First-principles data

crystal	symmetry	case	method	remark	⁶⁹Ga isotropic hyperfine coupling [MHz]	Ga-69 dipolar hyperfine constant A$_{dip}$ (A∥ = A$_{iso}$ + 2A_dip) [MHz]
wurtzite GaN	P63mc	Sb on N's site, charge +2, spin 1, about C1 symmetry, nucleus: Ga with 3 N at 1.89 to 1.92 Å and 1 Sb at 2.47 Å, 2.47 Å from the atom with the most spin	r2SCAN on HSE06 geometries	the ground state is unsure; the isotropic part lacks core polarization; in a test radical the isotropic part was over 25% off the all-electron value	-43.4	11.2
β-Ga2O3	C2/m	N on O's site next to a vacancy of O, charge +2, spin 1/2, on the O site with 4 Ga at a mean 2.01 Å and the O site with 3 Ga at a mean 1.87 Å, about C1 symmetry, nucleus: Ga with 4 O at 1.83 to 1.87 Å, 3.33 Å from the atom with the most spin	r2SCAN on HSE06 geometries	the isotropic part lacks core polarization; in a test radical the isotropic part was over 25% off the all-electron value	-8.87	0.46